First-principles data

According to r²SCAN, orthorhombic intermetallic LaAgAu (Pnma) (treated as non-magnetic) has a formation energy per atom of -0.64 eV/atom.